Relaxed structures from a DFT study of Cu at the coincidence interface of Rh(111) with two sheets of graphene

They can include metastable forms and reference structures, such as a clean host or a free molecule. Learned potentials proposed many of the starting structures, and made any amorphous part.

A periodic cell (CuRh107), relaxed in r2SCAN+rVV10:
108
Lattice="11.362 0 0 0 11.362 0 0 0 11.362" pbc="T T T"
Rh 3.795 -0.001 0
Cu 7.574 0 0
Rh 11.353 0 0
Rh 1.894 1.893 0
Rh 5.686 1.888 0
Rh 9.463 1.888 0
Rh 3.79 3.785 0
Rh 7.574 3.779 0
Rh 11.359 3.784 0
Rh 1.893 5.681 0
Rh 5.681 5.681 0
Rh 9.467 5.681 0
Rh 3.789 7.577 0
Rh 7.574 7.582 0
Rh 11.358 7.577 0
Rh 1.892 9.468 0
Rh 5.686 9.473 0
Rh 9.462 9.473 0
Rh 1.893 0 1.893
Rh 5.686 0 1.888
Rh 9.462 0 1.888
Rh 3.789 1.893 1.894
Rh 7.574 1.888 1.888
Rh 11.36 1.894 1.894
Rh 1.893 3.788 1.895
Rh 5.68 3.785 1.894
Rh 9.467 3.786 1.894
Rh 0.001 5.68 1.895
Rh 3.786 5.681 1.895
Rh 7.574 5.681 1.893
Rh 1.893 7.573 1.895
Rh 5.68 7.576 1.894
Rh 9.468 7.575 1.894
Rh 3.788 9.468 1.894
Rh 7.575 9.473 1.888
Rh 11.36 9.468 1.894
Rh 3.79 0 3.785
Rh 7.574 0 3.779
Rh 11.358 -0.001 3.784
Rh 1.893 1.894 3.789
Rh 5.681 1.893 3.786
Rh 9.467 1.893 3.785
Rh 3.788 3.786 3.786
Rh 7.574 3.784 3.785
Rh 11.36 3.786 3.787
Rh 1.893 5.68 3.788
Rh 5.68 5.681 3.788
Rh 9.468 5.68 3.789
Rh 3.788 7.576 3.786
Rh 7.574 7.577 3.784
Rh 11.36 7.575 3.787
Rh 1.893 9.467 3.788
Rh 5.681 9.468 3.786
Rh 9.468 9.468 3.786
Rh 1.893 0 5.681
Rh 5.681 -0.001 5.681
Rh 9.467 0 5.681
Rh 0 1.894 5.681
Rh 3.786 1.894 5.681
Rh 7.574 1.893 5.681
Rh 1.893 3.788 5.681
Rh 5.68 3.788 5.681
Rh 9.468 3.788 5.681
Rh 0 5.68 5.681
Rh 3.786 5.681 5.681
Rh 7.574 5.681 5.681
Rh 1.893 7.574 5.681
Rh 5.68 7.574 5.681
Rh 9.468 7.573 5.681
Rh 0 9.467 5.681
Rh 3.786 9.467 5.681
Rh 7.574 9.468 5.681
Rh 3.79 0 7.578
Rh 7.574 0 7.583
Rh 11.358 0 7.577
Rh 1.893 1.894 7.574
Rh 5.68 1.893 7.577
Rh 9.468 1.893 7.577
Rh 3.788 3.786 7.576
Rh 7.574 3.784 7.578
Rh 11.36 3.786 7.576
Rh 1.893 5.681 7.574
Rh 5.68 5.681 7.573
Rh 9.468 5.681 7.574
Rh 3.788 7.576 7.576
Rh 7.574 7.577 7.578
Rh 11.36 7.575 7.576
Rh 1.893 9.467 7.574
Rh 5.681 9.468 7.577
Rh 9.468 9.468 7.576
Rh 1.893 -0.001 9.469
Rh 5.686 -0.001 9.475
Rh 9.462 0 9.475
Rh 3.788 1.894 9.468
Rh 7.574 1.888 9.475
Rh 11.36 1.893 9.468
Rh 1.893 3.788 9.467
Rh 5.68 3.786 9.468
Rh 9.468 3.785 9.468
Rh 0 5.681 9.467
Rh 3.785 5.681 9.467
Rh 7.574 5.681 9.469
Rh 1.893 7.573 9.467
Rh 5.681 7.576 9.469
Rh 9.468 7.576 9.468
Rh 3.788 9.467 9.468
Rh 7.574 9.474 9.474
Rh 11.36 9.468 9.469

A periodic cell (CuRh108), relaxed in r2SCAN+rVV10:
109
Lattice="11.362 0 0 0 11.362 0 0 0 11.362" pbc="T T T"
Cu 0.006 1.886 0.009
Rh 2.235 1.886 0.01
Rh 5.687 1.886 0.01
Rh 9.138 1.886 0.01
Rh 3.831 3.828 0.01
Rh 7.543 3.828 0.01
Rh 0.005 4.115 0.01
Rh 1.947 5.71 0.009
Rh 5.687 5.68 0.01
Rh 9.427 5.712 0.011
Rh 0.006 7.567 0.01
Rh 3.8 7.567 0.01
Rh 7.574 7.568 0.01
Rh 1.948 9.422 0.009
Rh 9.427 9.424 0.011
Rh 5.687 9.454 0.01
Rh 0.007 11.019 0.01
Rh 3.831 11.307 0.01
Rh 7.543 11.306 0.009
Rh 1.884 0.009 1.889
Rh 9.491 0.009 1.887
Rh 1.884 3.765 1.888
Rh 5.687 3.793 1.917
Rh 9.49 3.764 1.888
Rh 3.802 5.682 1.912
Rh 7.572 5.682 1.913
Rh 1.913 7.567 1.917
Rh 5.687 7.567 1.901
Rh 9.462 7.567 1.917
Rh 3.802 9.452 1.912
Rh 7.572 9.453 1.913
Rh 5.687 11.342 1.917
Rh 3.831 1.886 1.951
Rh 7.543 1.886 1.951
Rh 0.005 5.711 1.951
Rh 0.005 9.423 1.951
Rh 0.006 1.887 2.24
Rh 1.947 1.886 3.835
Rh 5.687 1.886 3.804
Rh 9.427 1.887 3.835
Rh 0.006 3.828 3.835
Rh 3.802 3.789 3.805
Rh 7.572 3.789 3.806
Rh 1.908 5.682 3.806
Rh 5.687 5.678 3.8
Rh 9.464 5.683 3.806
Rh 0.006 7.567 3.804
Rh 3.797 7.567 3.801
Rh 7.576 7.568 3.801
Rh 1.908 9.452 3.806
Rh 5.687 9.457 3.801
Rh 9.465 9.453 3.806
Rh 0.006 11.307 3.834
Rh 3.802 11.346 3.806
Rh 7.572 11.345 3.806
Rh 0.006 1.886 5.691
Rh 3.8 1.887 5.691
Rh 7.574 1.885 5.691
Rh 1.913 3.793 5.691
Rh 5.687 3.779 5.691
Rh 9.461 3.794 5.691
Rh 0.006 5.68 5.691
Rh 3.797 5.677 5.691
Rh 7.577 5.677 5.691
Rh 1.898 7.567 5.691
Rh 5.687 7.567 5.691
Rh 9.476 7.568 5.691
Rh 0.006 9.454 5.691
Rh 3.797 9.457 5.691
Rh 7.577 9.457 5.691
Rh 1.913 11.341 5.691
Rh 9.461 11.342 5.691
Rh 5.687 11.355 5.691
Rh 1.948 1.886 7.546
Rh 9.427 1.887 7.547
Rh 0.006 3.828 7.548
Rh 0.006 11.307 7.546
Rh 5.687 1.886 7.577
Rh 3.802 3.789 7.575
Rh 7.572 3.789 7.576
Rh 1.909 5.682 7.576
Rh 5.687 5.678 7.581
Rh 9.466 5.683 7.576
Rh 0.006 7.568 7.578
Rh 3.798 7.567 7.581
Rh 7.577 7.568 7.581
Rh 1.91 9.452 7.575
Rh 5.687 9.457 7.582
Rh 9.466 9.452 7.576
Rh 3.802 11.345 7.576
Rh 7.572 11.346 7.576
Rh 0.006 1.886 9.141
Rh 3.831 1.887 9.431
Rh 7.543 1.887 9.431
Rh 0.007 5.712 9.431
Rh 0.007 9.424 9.431
Rh 1.884 0.009 9.493
Rh 9.49 0.008 9.494
Rh 1.883 3.764 9.494
Rh 5.687 3.793 9.465
Rh 9.49 3.764 9.493
Rh 3.802 5.682 9.468
Rh 7.572 5.683 9.469
Rh 1.912 7.568 9.465
Rh 5.687 7.568 9.481
Rh 9.461 7.567 9.465
Rh 3.802 9.452 9.468
Rh 7.572 9.453 9.47
Rh 5.687 11.342 9.465

A periodic cell (C64CuRh90), relaxed in r2SCAN+rVV10 with the first 45 atoms held:
155
Lattice="9.3746 2.3196 0 -6.6962 6.9589 0 0 0 22.1977" pbc="T T T"
C -3.356 3.497 15.655
C 5.347 3.485 15.655
C 4 3.873 15.656
C 6.356 4.457 15.656
C 3.663 5.233 15.655
C 4.673 6.205 15.656
C 5.68 2.144 15.91
C 3.005 2.914 15.913
C 7.684 4.075 15.913
C -2.361 4.456 15.91
C 2.336 5.615 15.91
C 4.34 7.546 15.913
C 4.676 1.186 16.094
C 3.344 1.572 16.113
C 7.012 1.767 16.105
C -0.698 2.72 16.113
C 8.012 2.727 16.094
C 1.674 3.304 16.094
C -1.03 4.066 16.094
C 1.343 4.65 16.105
C -2.7 5.798 16.105
C -4.032 6.185 16.094
C 2.008 6.963 16.094
C 3.008 7.923 16.113
C 2.346 0.584 16.37
C 0.992 0.979 16.419
C 0.657 2.349 16.37
C 9.347 2.323 16.37
C -0.012 5.023 16.354
C -0.347 6.391 16.391
C -1.7 6.785 16.354
C 0.67 7.366 16.354
Rh 0.968 2.531 18.628
Rh 9.034 2.502 18.628
Rh -0.329 4.842 18.623
Rh -4.348 7.182 18.628
Rh -1.699 7.15 18.623
Rh 0.985 7.182 18.623
Rh -1.703 2.513 18.7
Rh 3.668 2.546 18.7
Rh 6.334 2.536 18.697
Rh -3.027 4.827 18.697
Rh 5.01 4.845 18.724
Rh 2.348 4.853 18.697
Rh 3.69 7.157 18.7
Rh 0.992 0.978 0.812
Rh 3.676 0.976 0.806
Rh -3.028 3.298 0.806
Rh -0.35 3.304 0.805
Rh 2.332 3.299 0.808
Rh 5.011 3.299 0.806
Rh 7.687 3.299 0.809
Rh -4.366 5.615 0.812
Rh -1.688 5.618 0.8
Rh 0.991 5.617 0.8
Rh 3.669 5.615 0.806
Rh -0.347 7.937 0.8
Rh 2.327 7.932 0.809
Rh -1.687 2.523 3.002
Rh 0.991 2.523 3.003
Rh 3.666 2.526 3.002
Rh 6.35 2.522 2.998
Rh 9.029 2.53 3.011
Rh -3.027 4.847 2.997
Rh -0.35 4.843 3.001
Rh 2.326 4.843 2.997
Rh 5.009 4.844 2.997
Rh -4.363 7.163 3.011
Rh -1.687 7.167 2.997
Rh 0.992 7.165 2.997
Rh 3.666 7.165 3.01
Rh -0.351 1.748 5.195
Rh 2.329 1.756 5.2
Rh 5.008 1.753 5.199
Rh -1.688 4.072 5.197
Rh 0.989 4.074 5.196
Rh 3.669 4.074 5.199
Rh 6.346 4.072 5.199
Rh -5.705 6.391 5.206
Rh -3.03 6.394 5.191
Rh -0.349 6.391 5.197
Rh 2.334 6.393 5.193
Rh 5.011 6.39 5.2
Rh 0.987 8.708 5.198
Rh 0.989 0.981 7.362
Rh 3.668 0.975 7.36
Rh -3.024 3.303 7.37
Rh -0.351 3.311 7.367
Rh 2.323 3.3 7.365
Rh 5.008 3.301 7.367
Rh 7.689 3.302 7.364
Rh -4.365 5.617 7.366
Rh -1.678 5.612 7.367
Rh 0.981 5.609 7.368
Rh 3.667 5.619 7.367
Rh -0.349 7.932 7.366
Rh 2.327 7.936 7.363
Rh -1.694 2.532 9.514
Rh 0.98 2.522 9.509
Rh 3.666 2.514 9.519
Rh 6.362 2.522 9.518
Rh 9.023 2.52 9.514
Cu -0.353 4.846 9.536
Rh 2.321 4.828 9.51
Rh 5.002 4.847 9.536
Rh -3.029 4.856 9.512
Rh -4.363 7.175 9.515
Rh -1.678 7.17 9.504
Rh 0.993 7.156 9.506
Rh 3.667 7.158 9.52
C 5.313 3.429 12.536
C 4.977 4.785 12.465
C 3.635 5.174 12.535
C 5.986 5.754 12.526
C 4.308 2.463 12.612
C 2.968 2.852 12.625
C -2.05 3.047 12.601
C 6.652 3.042 12.607
C 7.658 4.011 12.618
C 2.631 4.208 12.613
C -3.724 4.787 12.598
C 3.301 6.527 12.605
C 4.308 7.493 12.61
C -0.38 1.306 12.696
C 1.965 1.886 12.699
C 0.625 2.273 12.71
C 0.291 3.627 12.749
C -1.048 4.012 12.734
C 1.295 4.594 12.738
C -2.721 5.75 12.725
C -5.402 6.524 12.69
C 1.964 6.912 12.731
C -3.057 7.104 12.74
C -4.396 7.491 12.703
C -2.053 8.071 12.734
C 1.628 8.264 12.744
C 0.289 8.651 12.734
C 2.633 9.231 12.706
C -1.383 5.364 12.791
C 0.96 5.946 12.794
C -0.38 6.331 12.844
C -0.715 7.685 12.792
Rh -0.34 1.749 20.842
Rh 2.324 1.746 20.845
Rh 5.011 1.739 20.834
Rh -1.676 4.08 20.834
Rh 0.986 4.059 20.824
Rh 3.661 4.064 20.843
Rh 6.36 4.067 20.843
Rh -5.707 6.401 20.847
Rh -3.035 6.403 20.823
Rh -0.348 6.392 20.825
Rh 2.318 6.396 20.832
Rh 5.006 6.404 20.844
Rh 1.006 8.713 20.826

A periodic cell (C64CuRh90), relaxed in r2SCAN+rVV10 with the first 45 atoms held:
155
Lattice="9.3746 2.3196 0 -6.6962 6.9589 0 0 0 22.1977" pbc="T T T"
C -3.356 3.497 15.655
C 5.347 3.485 15.655
C 4 3.873 15.656
C 6.356 4.457 15.656
C 3.663 5.233 15.655
C 4.673 6.205 15.656
C 5.68 2.144 15.91
C 3.005 2.914 15.913
C 7.684 4.075 15.913
C -2.361 4.456 15.91
C 2.336 5.615 15.91
C 4.34 7.546 15.913
C 4.676 1.186 16.094
C 3.344 1.572 16.113
C 7.012 1.767 16.105
C -0.698 2.72 16.113
C 8.012 2.727 16.094
C 1.674 3.304 16.094
C -1.03 4.066 16.094
C 1.343 4.65 16.105
C -2.7 5.798 16.105
C -4.032 6.185 16.094
C 2.008 6.963 16.094
C 3.008 7.923 16.113
C 2.346 0.584 16.37
C 0.992 0.979 16.419
C 0.657 2.349 16.37
C 9.347 2.323 16.37
C -0.012 5.023 16.354
C -0.347 6.391 16.391
C -1.7 6.785 16.354
C 0.67 7.366 16.354
Rh 0.968 2.531 18.628
Rh 9.034 2.502 18.628
Rh -0.329 4.842 18.623
Rh -4.348 7.182 18.628
Rh -1.699 7.15 18.623
Rh 0.985 7.182 18.623
Rh -1.703 2.513 18.7
Rh 3.668 2.546 18.7
Rh 6.334 2.536 18.697
Rh -3.027 4.827 18.697
Rh 5.01 4.845 18.724
Rh 2.348 4.853 18.697
Rh 3.69 7.157 18.7
Rh 0.993 0.979 0.809
Rh 3.677 0.978 0.805
Rh -3.028 3.299 0.809
Rh -0.349 3.305 0.805
Rh 2.332 3.3 0.808
Rh 5.011 3.3 0.806
Rh 7.687 3.299 0.808
Rh -4.364 5.616 0.812
Rh -1.687 5.618 0.8
Rh 0.992 5.618 0.8
Rh 3.671 5.616 0.809
Rh -0.346 7.938 0.8
Rh 2.329 7.933 0.806
Rh -1.686 2.522 3.001
Rh 0.991 2.524 3.007
Rh 3.667 2.525 3.001
Rh 6.352 2.523 2.998
Rh 9.029 2.527 3.002
Rh -3.02 4.847 3.006
Rh -0.348 4.845 2.996
Rh 2.327 4.846 2.997
Rh 5.005 4.844 3.004
Rh -4.365 7.167 3.002
Rh -1.687 7.168 2.998
Rh 0.994 7.165 2.997
Rh 3.672 7.173 3.009
Rh -0.349 1.755 5.198
Rh 2.331 1.756 5.198
Rh 5.009 1.756 5.199
Rh -1.692 4.076 5.192
Rh 0.992 4.075 5.196
Rh 3.674 4.077 5.193
Rh 6.35 4.073 5.199
Rh -5.703 6.388 5.194
Rh -3.025 6.396 5.198
Rh -0.348 6.393 5.198
Rh 2.33 6.391 5.198
Rh 5.01 6.393 5.206
Rh 0.991 8.712 5.197
Rh 0.99 0.993 7.363
Rh 3.663 0.983 7.364
Rh -3.024 3.299 7.37
Rh -0.336 3.295 7.363
Rh 2.322 3.292 7.367
Rh 5.007 3.304 7.366
Rh 7.694 3.306 7.365
Rh -4.368 5.623 7.367
Rh -1.688 5.616 7.362
Rh 0.995 5.613 7.366
Rh 3.669 5.617 7.369
Rh -0.348 7.942 7.363
Rh 2.334 7.942 7.359
Rh -1.684 2.53 9.514
Cu 0.988 2.525 9.532
Rh 3.671 2.516 9.513
Rh 6.353 2.527 9.518
Rh 9.025 2.527 9.506
Rh -0.346 4.849 9.503
Rh 2.325 4.838 9.513
Rh 5.011 4.841 9.535
Rh -3.024 4.863 9.517
Rh -4.368 7.174 9.51
Rh -1.684 7.162 9.51
Rh 1 7.163 9.51
Rh 3.66 7.168 9.519
C 5.318 3.505 12.528
C 4.983 4.863 12.464
C 3.64 5.251 12.53
C 5.991 5.832 12.536
C 4.313 2.539 12.604
C 2.972 2.929 12.621
C -2.045 3.125 12.613
C 6.657 3.119 12.602
C 7.663 4.089 12.618
C 2.636 4.284 12.607
C -3.719 4.864 12.613
C 3.306 6.604 12.606
C 4.314 7.57 12.62
C 2.305 0.609 12.714
C 4.648 1.19 12.735
C -0.374 1.384 12.703
C 6.99 1.77 12.73
C 1.97 1.964 12.71
C 9.335 2.35 12.708
C 0.631 2.351 12.732
C -1.043 4.09 12.743
C 1.301 4.671 12.738
C -2.716 5.827 12.74
C -5.396 6.601 12.699
C 1.969 6.989 12.73
C -3.052 7.181 12.749
C 1.633 8.342 12.741
C 0.297 3.703 12.76
C -1.378 5.442 12.801
C 0.966 6.023 12.794
C -0.71 7.762 12.794
C -0.374 6.409 12.851
Rh 2.324 1.746 20.843
Rh 5.012 1.739 20.834
Rh -0.339 1.75 20.844
Rh -1.676 4.081 20.832
Rh 0.987 4.06 20.825
Rh 3.662 4.064 20.84
Rh 6.361 4.068 20.844
Rh -5.707 6.401 20.842
Rh -3.034 6.402 20.826
Rh -0.348 6.393 20.825
Rh 2.319 6.397 20.835
Rh 5.007 6.404 20.846
Rh 1.005 8.713 20.825

A periodic cell (C64CuRh90), relaxed in r2SCAN+rVV10 with the first 45 atoms held:
155
Lattice="9.3746 2.3196 0 -6.6962 6.9589 0 0 0 22.1977" pbc="T T T"
C -3.356 3.497 15.655
C 5.347 3.485 15.655
C 4 3.873 15.656
C 6.356 4.457 15.656
C 3.663 5.233 15.655
C 4.673 6.205 15.656
C 5.68 2.144 15.91
C 3.005 2.914 15.913
C 7.684 4.075 15.913
C -2.361 4.456 15.91
C 2.336 5.615 15.91
C 4.34 7.546 15.913
C 4.676 1.186 16.094
C 3.344 1.572 16.113
C 7.012 1.767 16.105
C -0.698 2.72 16.113
C 8.012 2.727 16.094
C 1.674 3.304 16.094
C -1.03 4.066 16.094
C 1.343 4.65 16.105
C -2.7 5.798 16.105
C -4.032 6.185 16.094
C 2.008 6.963 16.094
C 3.008 7.923 16.113
C 2.346 0.584 16.37
C 0.992 0.979 16.419
C 0.657 2.349 16.37
C 9.347 2.323 16.37
C -0.012 5.023 16.354
C -0.347 6.391 16.391
C -1.7 6.785 16.354
C 0.67 7.366 16.354
Rh 0.968 2.531 18.628
Rh 9.034 2.502 18.628
Rh -0.329 4.842 18.623
Rh -4.348 7.182 18.628
Rh -1.699 7.15 18.623
Rh 0.985 7.182 18.623
Rh -1.703 2.513 18.7
Rh 3.668 2.546 18.7
Rh 6.334 2.536 18.697
Rh -3.027 4.827 18.697
Rh 5.01 4.845 18.724
Rh 2.348 4.853 18.697
Rh 3.69 7.157 18.7
Rh 0.992 0.981 0.809
Rh 3.676 0.978 0.808
Rh -3.03 3.301 0.806
Rh -0.35 3.305 0.805
Rh 2.332 3.3 0.808
Rh 5.011 3.301 0.805
Rh 7.686 3.3 0.809
Rh -4.365 5.618 0.811
Rh -1.688 5.62 0.803
Rh 0.991 5.618 0.8
Rh 3.67 5.617 0.805
Rh -0.348 7.938 0.801
Rh 2.327 7.934 0.805
Rh -1.687 2.525 3.002
Rh 0.988 2.526 3.002
Rh 3.667 2.527 3.001
Rh 6.35 2.525 2.998
Rh 9.027 2.528 3.003
Rh -3.032 4.849 3.006
Rh -0.352 4.845 2.996
Rh 2.326 4.846 3.001
Rh 5.008 4.846 2.995
Rh -4.368 7.174 3.011
Rh -1.685 7.166 3.005
Rh 0.993 7.167 2.996
Rh 3.67 7.17 3.001
Rh -0.351 1.756 5.199
Rh 2.329 1.753 5.194
Rh 5.006 1.76 5.199
Rh -1.688 4.075 5.199
Rh 0.989 4.078 5.195
Rh 3.668 4.078 5.197
Rh 6.343 4.076 5.2
Rh -5.708 6.392 5.2
Rh -3.028 6.395 5.204
Rh -0.355 6.398 5.191
Rh 2.33 6.394 5.196
Rh 5.011 6.395 5.194
Rh 0.988 8.713 5.197
Rh 0.991 0.985 7.357
Rh 3.665 0.986 7.365
Rh -3.034 3.304 7.368
Rh -0.345 3.307 7.362
Rh 2.326 3.313 7.366
Rh 4.999 3.307 7.37
Rh 7.685 3.304 7.363
Rh -4.372 5.62 7.366
Rh -1.689 5.621 7.365
Rh 1 5.617 7.362
Rh 3.658 5.614 7.37
Rh -0.351 7.94 7.363
Rh 2.329 7.935 7.363
Rh -1.691 2.536 9.52
Rh 0.974 2.531 9.505
Rh 3.663 2.528 9.516
Rh 6.353 2.519 9.517
Rh 9.035 2.527 9.513
Cu 2.321 4.844 9.528
Rh 5.004 4.84 9.53
Rh -3.029 4.853 9.517
Rh -0.354 4.852 9.504
Rh -4.376 7.176 9.514
Rh -1.682 7.177 9.51
Rh 0.997 7.165 9.503
Rh 3.666 7.167 9.516
C -3.366 3.523 12.532
C 5.336 3.516 12.536
C 5.001 4.873 12.469
C 3.658 5.261 12.543
C -1.694 1.78 12.618
C 4.331 2.551 12.612
C 2.991 2.941 12.632
C -2.027 3.136 12.608
C 6.675 3.131 12.605
C 2.656 4.296 12.632
C -3.701 4.875 12.605
C -5.043 5.262 12.609
C 3.324 6.614 12.6
C -0.022 0.041 12.699
C 2.323 0.62 12.707
C 4.666 1.2 12.734
C -0.357 1.395 12.695
C 7.008 1.781 12.728
C 1.988 1.974 12.703
C 0.649 2.362 12.716
C -1.025 4.101 12.737
C 1.32 4.682 12.75
C -2.698 5.839 12.735
C -5.378 6.613 12.688
C 1.987 7 12.723
C -3.034 7.192 12.746
C 1.651 8.353 12.733
C 0.315 3.715 12.754
C -1.36 5.453 12.797
C 0.984 6.034 12.794
C -0.356 6.42 12.846
C -0.692 7.773 12.791
Rh 2.323 1.747 20.842
Rh 5.01 1.739 20.835
Rh -0.34 1.75 20.844
Rh -1.677 4.082 20.835
Rh 0.986 4.061 20.824
Rh 3.66 4.064 20.843
Rh 6.36 4.068 20.843
Rh -5.707 6.402 20.845
Rh -3.035 6.403 20.827
Rh -0.348 6.393 20.823
Rh 2.318 6.398 20.834
Rh 5.007 6.405 20.84
Rh 1.005 8.713 20.825

A periodic cell (C64CuRh90), relaxed in r2SCAN+rVV10 with the first 45 atoms held:
155
Lattice="9.3746 2.3196 0 -6.6962 6.9589 0 0 0 22.1977" pbc="T T T"
C -3.356 3.497 15.655
C 5.347 3.485 15.655
C 4 3.873 15.656
C 6.356 4.457 15.656
C 3.663 5.233 15.655
C 4.673 6.205 15.656
C 5.68 2.144 15.91
C 3.005 2.914 15.913
C 7.684 4.075 15.913
C -2.361 4.456 15.91
C 2.336 5.615 15.91
C 4.34 7.546 15.913
C 4.676 1.186 16.094
C 3.344 1.572 16.113
C 7.012 1.767 16.105
C -0.698 2.72 16.113
C 8.012 2.727 16.094
C 1.674 3.304 16.094
C -1.03 4.066 16.094
C 1.343 4.65 16.105
C -2.7 5.798 16.105
C -4.032 6.185 16.094
C 2.008 6.963 16.094
C 3.008 7.923 16.113
C 2.346 0.584 16.37
C 0.992 0.979 16.419
C 0.657 2.349 16.37
C 9.347 2.323 16.37
C -0.012 5.023 16.354
C -0.347 6.391 16.391
C -1.7 6.785 16.354
C 0.67 7.366 16.354
Rh 0.968 2.531 18.628
Rh 9.034 2.502 18.628
Rh -0.329 4.842 18.623
Rh -4.348 7.182 18.628
Rh -1.699 7.15 18.623
Rh 0.985 7.182 18.623
Rh -1.703 2.513 18.7
Rh 3.668 2.546 18.7
Rh 6.334 2.536 18.697
Rh -3.027 4.827 18.697
Rh 5.01 4.845 18.724
Rh 2.348 4.853 18.697
Rh 3.69 7.157 18.7
Rh 0.991 0.978 0.808
Rh 3.677 0.977 0.805
Rh -3.028 3.299 0.809
Rh -0.351 3.304 0.808
Rh 2.332 3.299 0.807
Rh 5.011 3.299 0.805
Rh 7.686 3.299 0.808
Rh -4.364 5.616 0.808
Rh -1.687 5.617 0.802
Rh 0.991 5.616 0.8
Rh 3.67 5.615 0.805
Rh -0.347 7.937 0.8
Rh 2.327 7.932 0.806
Rh -1.692 2.52 3.01
Rh 0.989 2.522 3.001
Rh 3.666 2.525 3.005
Rh 6.35 2.521 2.996
Rh 9.029 2.524 3.003
Rh -0.346 4.84 3.004
Rh 2.327 4.844 2.996
Rh 5.008 4.845 2.994
Rh -3.025 4.854 3.005
Rh -4.368 7.167 3.001
Rh -1.687 7.166 2.996
Rh 0.993 7.163 2.997
Rh 3.67 7.166 3.002
Rh -0.348 1.752 5.199
Rh 2.33 1.754 5.196
Rh 5.007 1.753 5.196
Rh -1.69 4.072 5.204
Rh 0.985 4.076 5.191
Rh 3.67 4.073 5.197
Rh 6.349 4.073 5.193
Rh -5.705 6.39 5.199
Rh -3.026 6.386 5.191
Rh -0.35 6.394 5.198
Rh 2.33 6.39 5.198
Rh 5.007 6.388 5.199
Rh 0.988 8.71 5.197
Rh 0.996 0.983 7.36
Rh 3.665 0.99 7.362
Rh -3.032 3.294 7.371
Rh -0.346 3.297 7.363
Rh 2.341 3.293 7.363
Rh 4.998 3.292 7.368
Rh 7.684 3.301 7.361
Rh -4.366 5.619 7.362
Rh -1.692 5.62 7.366
Rh 0.992 5.613 7.363
Rh 3.671 5.609 7.369
Rh -0.356 7.942 7.365
Rh 2.33 7.937 7.361
Rh -1.683 2.518 9.52
Rh 0.984 2.525 9.509
Cu 3.668 2.521 9.527
Rh 6.357 2.512 9.508
Rh 9.026 2.524 9.513
Rh 2.329 4.839 9.512
Rh 5.009 4.843 9.53
Rh -3.037 4.855 9.517
Rh -0.352 4.851 9.511
Rh -4.375 7.174 9.505
Rh -1.69 7.17 9.505
Rh 0.988 7.151 9.51
Rh 3.671 7.166 9.52
C 5.374 3.544 12.542
C -3.327 3.55 12.529
C 5.039 4.901 12.465
C 3.697 5.289 12.528
C -1.656 1.808 12.611
C 4.369 2.579 12.63
C 3.031 2.968 12.634
C -1.988 3.163 12.603
C 6.713 3.158 12.609
C 2.694 4.323 12.606
C -3.662 4.903 12.6
C -5.005 5.289 12.607
C 3.363 6.643 12.596
C 0.017 0.069 12.694
C 2.362 0.648 12.698
C 4.705 1.229 12.743
C -0.318 1.422 12.682
C 7.047 1.809 12.736
C 2.028 2.003 12.691
C 0.688 2.39 12.695
C 0.353 3.743 12.738
C -0.987 4.129 12.729
C 1.357 4.71 12.728
C -2.66 5.866 12.731
C -5.339 6.64 12.68
C 2.026 7.028 12.725
C -2.995 7.22 12.743
C 1.69 8.381 12.738
C -1.321 5.48 12.793
C 1.023 6.062 12.788
C -0.317 6.448 12.845
C -0.653 7.801 12.798
Rh -0.34 1.75 20.844
Rh 2.324 1.746 20.843
Rh 5.01 1.738 20.834
Rh -1.676 4.08 20.836
Rh 0.986 4.06 20.822
Rh 3.661 4.063 20.843
Rh 6.361 4.067 20.841
Rh -5.707 6.401 20.844
Rh -3.035 6.402 20.822
Rh -0.348 6.391 20.826
Rh 2.318 6.397 20.834
Rh 5.008 6.404 20.844
Rh 1.005 8.712 20.825
